First-principles data

At the r2SCAN level, LaScNi2Al4 (space group Amm2, no. 38) shows a states at the Fermi level of 0.62 per eV per atom.